Calculated properties

## Hf2IrZn (P4/mmm)
DFT (r2SCAN) results
abs(CQ) for Zn: 7.75 MHz
highest NQR transition frequency for Zn: 2.32 MHz

## SrLaAuSe3 (Cmcm)
r2SCAN+rVV10 results
abs(CQ) for La: 12.0 MHz
highest NQR transition frequency for La: 2.55 MHz

## RbKUS4 (Cmcm)
r2SCAN+rVV10 results
abs(CQ) for K: 0.562 MHz
highest NQR transition frequency for K: 0.282 MHz

## NaMgAs (P4/nmm)
DFT (r2SCAN) results
abs(CQ) for Mg: 1.71 MHz
highest NQR transition frequency for Mg: 0.514 MHz
zz component of the As electric-field-gradient tensor in its principal axis system: 0.66 ×10²¹ V/m²
EFG asymmetry parameter η at the As site: 0.00
abs(CQ) for As: 4.93 MHz
highest NQR transition frequency for As: 2.46 MHz

## litidionite (KNaCuSi4O10)
r2SCAN+U results
abs(CQ) for Na: 3.80 MHz
highest NQR transition frequency for Na: 1.97 MHz
zz component of the Cu electric-field-gradient tensor in its principal axis system: -15.0 ×10²¹ V/m²
EFG asymmetry parameter η at the Cu site: 0.17
abs(CQ) for Cu: 79.5 MHz
highest NQR transition frequency for Cu: 40.0 MHz

## ScCo2Sn (P6_3/mmc)
DFT (r2SCAN) results
abs(CQ) for Co: 16.0 MHz
highest NQR transition frequency for Co: 3.15 MHz
zz component of the Sn electric-field-gradient tensor in its principal axis system: -6.28 ×10²¹ V/m²
EFG asymmetry parameter η at the Sn site: 0.53

## ZrCo4B4 (P4_2/n)
DFT (r2SCAN) results
abs(CQ) for Co: 23.0 MHz
highest NQR transition frequency for Co: 4.76 MHz
zz component of the B electric-field-gradient tensor in its principal axis system: -0.72 ×10²¹ V/m²
EFG asymmetry parameter η at the B site: 0.70
abs(CQ) for B: 0.706 MHz
highest NQR transition frequency for B: 0.381 MHz

## Zr4Bi3 (I-43d)
DFT (r2SCAN) results
abs(CQ) for Bi: 84.8 MHz
highest NQR transition frequency for Bi: 14.1 MHz

## Ni6GaAs (P4/mmm)
DFT (r2SCAN) results
abs(CQ) for As: 7.28 MHz
highest NQR transition frequency for As: 3.64 MHz

## CaAg10In2 (Fmmm)
DFT (r2SCAN) results
abs(CQ) for In: 90.9 MHz
highest NQR transition frequency for In: 15.0 MHz

## ZrCuIn (P6_3mc)
DFT (r2SCAN) results
abs(CQ) for Cu: 0.871 MHz
highest NQR transition frequency for Cu: 0.436 MHz
zz component of the In electric-field-gradient tensor in its principal axis system: 8.69 ×10²¹ V/m²
EFG asymmetry parameter η at the In site: 0.00
abs(CQ) for In: 162 MHz
highest NQR transition frequency for In: 27.0 MHz

## Na2TiOS2 (P2_1/c)
DFT (r2SCAN) results
abs(CQ) for O: 0.491 MHz
highest NQR transition frequency for O: 0.131 MHz

## Y4CuZn2Ga (R-3m)
DFT (r2SCAN) results
abs(CQ) for Zn: 0.826 MHz
highest NQR transition frequency for Zn: 0.248 MHz
zz component of the Ga electric-field-gradient tensor in its principal axis system: -0.79 ×10²¹ V/m²
EFG asymmetry parameter η at the Ga site: 0.00
abs(CQ) for Ga: 3.27 MHz
highest NQR transition frequency for Ga: 1.63 MHz

## Li2Nb2OsIrGa2 (P-4m2)
DFT (r2SCAN) results
abs(CQ) for Ga: 5.62 MHz
highest NQR transition frequency for Ga: 3.24 MHz

## Rb2NpCl4F2 (C2/m)
r2SCAN+U results
abs(CQ) for Cl: 9.53 MHz
highest NQR transition frequency for Cl: 5.03 MHz
zz component of the F electric-field-gradient tensor in its principal axis system: 3.66 ×10²¹ V/m²
EFG asymmetry parameter η at the F site: 0.33

## KSc3Cr2O8(OH)6 (R-3m)
DFT (r2SCAN) results
abs(CQ) for Sc: 18.1 MHz
highest NQR transition frequency for Sc: 3.85 MHz
zz component of the Cr electric-field-gradient tensor in its principal axis system: -1.43 ×10²¹ V/m²
EFG asymmetry parameter η at the Cr site: 0.00
abs(CQ) for Cr: 5.20 MHz
highest NQR transition frequency for Cr: 2.60 MHz